Calculated properties

Q: What does PBEsol+DMFT give for TiBaF5 (No. 15)?
A: The maximum PM-phase persistent d-shell moment is 0.990 μ_B and the largest instantaneous d-electron local moment is 1.209 μ_B.

Task: estimate the PBEsol+DMFT result for Fe5Si(11-20) (No. 164) (5.9 Å thick).
Answer: maximum PM-phase persistent d-shell moment 2.238 μ_B and largest instantaneous d-electron local moment 2.579 μ_B

Q: What does PBEsol+DMFT give for a (100) film of V4N3 (about 8 Å thick)?
A: The maximum PM-phase persistent d-shell moment is 0.329 μ_B, the largest instantaneous d-electron local moment is 1.820 μ_B and the QP mass enhancement is 1.373.

Task: estimate the PBEsol+DMFT result for GaCoFe (No. 107).
Answer: maximum PM-phase persistent d-shell moment 1.726 μ_B and largest instantaneous d-electron local moment 2.277 μ_B

Task: estimate the PBEsol+DMFT result for Ga10RhIr3Ba2 (No. 8).
Answer: maximum PM-phase persistent d-shell moment 0.031 μ_B, largest instantaneous d-electron local moment 1.133 μ_B and QP mass enhancement 1.008

Task: estimate the PBEsol+DMFT result for a 2D sheet of V2MgCl6 (No. 12) (2-layer-thick film) (remark: not the ground state).
Answer: maximum PM-phase persistent d-shell moment 2.970 μ_B and largest instantaneous d-electron local moment 3.046 μ_B

Task: estimate the PBEsol+DMFT result for substitutional Zn on the Al site (site 3 of 3) in Al8RhY2 (No. 123) (Zn doping level: 12.5%).
Answer: maximum PM-phase persistent d-shell moment 0.012 μ_B and largest instantaneous d-electron local moment 1.072 μ_B

Q: What does PBEsol+DMFT give for a neutral O vacancy (next to 1 Te) in Ba2La2NiTe2O12 (R-3) (38-atom cell)?
A: The maximum PM-phase persistent d-shell moment is 1.864 μ_B and the largest instantaneous d-electron local moment is 1.904 μ_B.

Task: estimate the PBEsol+DMFT result for a (100) film of LaCoNiAs2 (about 8 Å thick).
Answer: maximum PM-phase persistent d-shell moment 0.476 μ_B, largest instantaneous d-electron local moment 1.448 μ_B and QP mass enhancement 1.400

Q: What does PBEsol+DMFT give for substitutional Cu on the Mn site in MnAg2I4 (No. 111) (1-in-4 replacement)?
A: The maximum PM-phase persistent d-shell moment is 4.845 μ_B and the largest instantaneous d-electron local moment is 4.861 μ_B.

Task: estimate the PBEsol+DMFT result for MnGa (R-3m).
Answer: maximum PM-phase persistent d-shell moment 2.926 μ_B and largest instantaneous d-electron local moment 3.244 μ_B

Q: What does PBEsol+DMFT give for substitutional Cd on the Cr site in Cr4MnMgSe8 (No. 119) (1-in-8 replacement)?
A: The maximum PM-phase persistent d-shell moment is 4.699 μ_B and the largest instantaneous d-electron local moment is 4.735 μ_B.

Q: What does PBEsol+DMFT give for Ni5Fe (No. 65)?
A: The maximum PM-phase persistent d-shell moment is 2.490 μ_B and the largest instantaneous d-electron local moment is 2.727 μ_B.

Task: estimate the PBEsol+DMFT result for substitutional Ca on the Mg site in MnMg2O3 (No. 12) (1-in-8 replacement).
Answer: maximum PM-phase persistent d-shell moment 4.852 μ_B and largest instantaneous d-electron local moment 4.867 μ_B

Q: What does PBEsol+DMFT give for Cu2La2O5(100) (No. 55) (8.1 Å thick)?
A: The maximum PM-phase persistent d-shell moment is 0.272 μ_B, the largest instantaneous d-electron local moment is 0.904 μ_B and the QP mass enhancement is 1.888.

Task: estimate the PBEsol+DMFT result for PtCo3La2As4 (No. 115).
Answer: maximum PM-phase persistent d-shell moment 0.882 μ_B and largest instantaneous d-electron local moment 1.570 μ_B

Q: What does PBEsol+DMFT give for Al5Co (No. 156)?
A: The maximum PM-phase persistent d-shell moment is 0.353 μ_B and the largest instantaneous d-electron local moment is 1.373 μ_B.

Q: What does PBEsol+DMFT give for V2Si2O7 (No. 227)?
A: The maximum PM-phase persistent d-shell moment is 1.983 μ_B and the largest instantaneous d-electron local moment is 2.159 μ_B.

Q: What does PBEsol+DMFT give for a neutral vacancy on the vanadium sublattice in VNb2TaN4 (No. 156) (calculated in a cell of 32 atoms)?
A: The maximum PM-phase persistent d-shell moment is 0.509 μ_B and the largest instantaneous d-electron local moment is 1.748 μ_B.

Task: estimate the PBEsol+DMFT result for a neutral vacancy on the Ti sublattice (7-fold site) in CoIr2Ti4 (No. 166) (calculated in a cell of 28 atoms).
Answer: maximum PM-phase persistent d-shell moment 0.335 μ_B and largest instantaneous d-electron local moment 1.603 μ_B

Task: estimate the PBEsol+DMFT result for Ni2Co2RuFe3 (No. 42).
Answer: maximum PM-phase persistent d-shell moment 1.916 μ_B and largest instantaneous d-electron local moment 2.422 μ_B

Q: What does PBEsol+DMFT give for Ti2TaMoCo8 (Pmm2)?
A: The maximum PM-phase persistent d-shell moment is 0.265 μ_B and the largest instantaneous d-electron local moment is 1.799 μ_B.

Task: estimate the PBEsol+DMFT result for substitutional Cu on the Rh site in InRh2Fe (No. 225) (1-in-16 replacement).
Answer: maximum PM-phase persistent d-shell moment 3.028 μ_B and largest instantaneous d-electron local moment 3.142 μ_B

Task: estimate the PBEsol+DMFT result for Co2CaAs2(100) (No. 129) (4.0 Å thick).
Answer: maximum PM-phase persistent d-shell moment 0.766 μ_B, largest instantaneous d-electron local moment 1.537 μ_B and QP mass enhancement 2.014

Task: estimate the PBEsol+DMFT result for substitutional Fe on the Cu site in copper aluminate spinel (1-in-4 replacement).
Answer: maximum PM-phase persistent d-shell moment 3.754 μ_B and largest instantaneous d-electron local moment 3.782 μ_B

Q: What does PBEsol+DMFT give for NbZr3Si4C8 (No. 6)?
A: The maximum PM-phase persistent d-shell moment is 0.086 μ_B and the largest instantaneous d-electron local moment is 1.639 μ_B.

Task: estimate the PBEsol+DMFT result for spinel Rh2FeS4.
Answer: maximum PM-phase persistent d-shell moment 0.918 μ_B, largest instantaneous d-electron local moment 2.031 μ_B and QP mass enhancement 1.612

Task: estimate the PBEsol+DMFT result for CoHfF6 (R-3).
Answer: maximum PM-phase persistent d-shell moment 2.924 μ_B and largest instantaneous d-electron local moment 2.937 μ_B

Q: What does PBEsol+DMFT give for the (100) surface of RhCo (I41/amd) (7.2 Å film)?
A: The maximum PM-phase persistent d-shell moment is 1.376 μ_B, the largest instantaneous d-electron local moment is 1.837 μ_B and the QP mass enhancement is 2.638.

Q: What does PBEsol+DMFT give for a neutral Ge-on-Ni antisite defect in In2NiGeO6 (No. 146) (calculated in a cell of 40 atoms)?
A: The maximum PM-phase persistent d-shell moment is 1.889 μ_B and the largest instantaneous d-electron local moment is 1.921 μ_B.

Q: What does PBEsol+DMFT give for TiErGe (No. 129)?
A: The maximum PM-phase persistent d-shell moment is 0.323 μ_B, the largest instantaneous d-electron local moment is 1.660 μ_B and the QP mass enhancement is 1.222.

Q: What does PBEsol+DMFT give for VInSe2 (No. 187)?
A: The maximum PM-phase persistent d-shell moment is 0.391 μ_B, the largest instantaneous d-electron local moment is 1.907 μ_B and the QP mass enhancement is 1.340.